Crystal & Space group & Case & Functional & Remark & Electron effective mass [m_e] \\
\hline
Cd1 Ge1 Rb2 Se4 & No. 82 & with the lattice vectors of K$_{2}$CdGeSe$_{4}$ & DFT-PBEsol & - & 0.27 \\
Ag3 Hf1 Na1 Te4 & No. 215 & uniaxial ε_[001] = +2.4%, ε$_{⊥}$ = 0 & DFT-PBEsol & - & 0.46 \\
palmierite-type Ba3Nb2O8 & R-3m & - & TASK & doubtful & 1.56 \\
Mo2 S1 Se7 W2 & No. 156 & - & DFT-PBEsol & - & 0.68 \\
NaHg2GaS4 & I-42m & +0.75% biaxial strain in the (001) plane & DFT-r2SCAN & - & 0.15 \\
Al2 As1 Sb1 & No. 39 & - & BEEF-vdW & - & 0.30 \\
Ag2 Cd1 Ga2 S8 Zn3 & No. 1 & uniaxially strained by -1.5% along [010] & DFT-PBEsol & - & 0.15 \\
Cs2KYBr6 & Fm-3m & +3.6% biaxial strain in the (001) plane & DFT-HSE06 & - & 0.39 \\
Cl6 Rb1 V1 & No. 12 & - & rSCAN & - & 2.28 \\
Sr3V2O8 & R-3m & +1.5% biaxial strain in the (0001) plane & DFT-HSE06 & - & 1.86 \\
Ge1 Hf1 Mg2 O6 & No. 146 & - & DFT-PBEsol & - & 0.45 \\
Ag1 Al1 S4 Si1 & No. 5 & - & DFT-PBEsol & doubtful: two programs disagree under PBEsol & 0.33 \\